First-principles data

With harmonic transition-state theory on r²SCAN+rVV10//rev-vdW-DF2, we obtain for the reaction CF2O* → CFO* + F* on Ir(111) (remark: the same calculation in rev-vdW-DF2 missed its lab check on barriers) a log10 of the forward rate constant in s⁻¹ (200 °C) of 11.7, a log10 of the forward rate constant in s⁻¹ (300 °C) of 11.9, a log10 of the forward rate constant in s⁻¹ (400 °C) of 12.0, a log10 of the backward rate constant in s⁻¹ (300 °C, per site at unit coverages) of 5.7 and a log10 of the reaction probability per collision from the gas (300 °C) of -0.1.

With harmonic transition-state theory on rev-vdW-DF2, we obtain for the reaction Ru(acac)3* → Ru(CH3C(O)CHC(CH2)O)(acac)2* + H* on Ru(0001) precovered with 7.5 H per nm² (1.59 nm² cell, acac: acetylacetonate) (remark: this method missed its lab check on clean surfaces' barriers; may be too fast, as any rise to the separated fragments isn't counted) a log10 of the forward rate constant in s⁻¹ (200 °C) of 12.4, a log10 of the forward rate constant in s⁻¹ (300 °C) of 12.5 and a log10 of the forward rate constant in s⁻¹ (400 °C) of 12.6.

Calculations on the surface reaction Ti(CH₃)F₃_ads → TiF₃_ads + CH₃_ads on Al₃Ti(110), Al termination with harmonic transition-state theory on r²SCAN+rVV10//rev-vdW-DF2 (remark: the same calculation in rev-vdW-DF2 missed its lab check on barriers) yield a log10 of the forward rate constant in s⁻¹ (200 °C) of 4.1, a log10 of the forward rate constant in s⁻¹ (300 °C) of 5.8 and a log10 of the forward rate constant in s⁻¹ (400 °C) of 7.0.

Calculations on the elementary step N₂H₄* + Br* → NH₂NH* + HBr* on W(110) with harmonic transition-state theory on optB88-vdW//rev-vdW-DF2 (remark: the same calculation in rev-vdW-DF2 missed its lab check on barriers; a lower path, on which other bonds change too, may exist) yield a log10 of the forward rate constant in s⁻¹ (200 °C, per site at unit coverages) of -7.5, a log10 of the forward rate constant in s⁻¹ (300 °C, per site at unit coverages) of -3.7, a log10 of the forward rate constant in s⁻¹ (400 °C, per site at unit coverages) of -1.1 and a log10 of the backward rate constant in s⁻¹ (300 °C, per site at unit coverages) of 4.4.

With harmonic transition-state theory on r²SCAN+rVV10//rev-vdW-DF2, we obtain for the reaction CH3C(O)N* → CH3CO* + N* on Ni(111) (remark: the same calculation in rev-vdW-DF2 missed its lab check on barriers) a log10 of the forward rate constant in s⁻¹ (200 °C) of 0.3, a log10 of the forward rate constant in s⁻¹ (300 °C) of 2.4, a log10 of the forward rate constant in s⁻¹ (400 °C) of 3.9 and a log10 of the backward rate constant in s⁻¹ (300 °C, per site at unit coverages) of 8.0.

Calculations on the reaction W(N(CH3)2)2* → W(CH3NCH2)(N(CH3)2)* + H* on Si-terminated tetragonal WSi2(112) with harmonic transition-state theory on RPBE//rev-vdW-DF2 yield a log10 of the forward rate constant in s⁻¹ (200 °C) of 6.8, a log10 of the forward rate constant in s⁻¹ (300 °C) of 8.0, a log10 of the forward rate constant in s⁻¹ (400 °C) of 8.9 and a log10 of the backward rate constant in s⁻¹ (300 °C, per site at unit coverages) of 3.3.

With harmonic transition-state theory on optB88-vdW//rev-vdW-DF2, we obtain for CHNC(CH₃)NC* → CNC(CH₃)NC* + H* on Rh(111) (remark: the same calculation in rev-vdW-DF2 missed its lab check on barriers; no saddle, as the path falls straight to the products) a log10 of the forward rate constant in s⁻¹ (200 °C) of 5.8, a log10 of the forward rate constant in s⁻¹ (300 °C) of 7.2, a log10 of the forward rate constant in s⁻¹ (400 °C) of 8.1 and a log10 of the backward rate constant in s⁻¹ (300 °C, per site at unit coverages) of 3.0.

With harmonic transition-state theory on r²SCAN+rVV10//rev-vdW-DF2, we obtain for the reaction AlH₃Cl* + NiCl* → AlH₂Cl* + NiHCl* on the Al/Ni-terminated NiAl(110) surface (remark: the same calculation in rev-vdW-DF2 missed its lab check on barriers) a log10 of the forward rate constant in s⁻¹ (200 °C, per site at unit coverages) of 9.8, a log10 of the forward rate constant in s⁻¹ (300 °C, per site at unit coverages) of 10.4, a log10 of the forward rate constant in s⁻¹ (400 °C, per site at unit coverages) of 10.9 and a log10 of the backward rate constant in s⁻¹ (300 °C, per site at unit coverages) of 8.4.